crystal & symmetry & case & method & remark & result \\
\hline
Zn$_{4}$SeS$_{3}$ & No. 215 & Sb$_{Zn}$, atomically ordered alloy & r²SCAN with HSE06 band edges & the host's gap may be too narrow & (1+/2+) thermodynamic transition level above the valence band edge 0.37 eV; (1+/2+) thermodynamic transition level below the conduction band edge 2.66 eV; (0/1+) thermodynamic transition level above the valence band edge 2.08 eV; (0/1+) thermodynamic transition level below the conduction band edge 0.96 eV; (1-/0) thermodynamic transition level above the valence band edge 2.71 eV; (1-/0) thermodynamic transition level below the conduction band edge 0.32 eV \\
reaction W(C6H6)2(g) + 12/17 (CH3)3CNH2(g) → W(s) + 42/17 chd(g) + 6/17 N2(g) & - & chd: 1,3-cyclohexadiene & RPBE//rev-vdW-DF2 & this method missed its lab check, putting depositions too far uphill & ΔE$_{elec}$ of reaction -0.72 eV; free energy of reaction, ΔG$_{r}$, at 200 °C and a partial pressure of 1 bar for each gas -1.68 eV; free energy of reaction, ΔG$_{r}$, at 300 °C and a partial pressure of 1 bar for each gas -1.87 eV; free energy of reaction, ΔG$_{r}$, at 400 °C and a partial pressure of 1 bar for each gas -2.06 eV \\
Te diffusion in bulk fcc Rh & - & - & r²SCAN & this method missed its lab check & relative stability of substitutional Te (energy above the lowest-energy Te state there) 0.00 eV; ΔE(Te_Rh–V_Rh) vs. the lowest-energy Te configuration there 1.23 eV \\
5-layer stack of InSe in AbbA BccB CaaC BccB CaaC stacking & - & anion positions in capital letters, lowest atomic plane first & r²SCAN+rVV10 & not checked against measurements & Γ-valley conduction band edge E$_{c}$ relative to the vacuum level on the upper side -4.579 eV; layer-projected weight of the conduction band minimum (CBM) on layer 1 from the bottom 13 %; layer-projected weight of the conduction band minimum (CBM) on layer 2 from the bottom 23 %; layer-projected weight of the conduction band minimum (CBM) on layer 3 from the bottom 28 %; layer-projected weight of the conduction band minimum (CBM) on layer 4 from the bottom 22 %; layer-projected weight of the conduction band minimum (CBM) on layer 5 from the bottom 14 % \\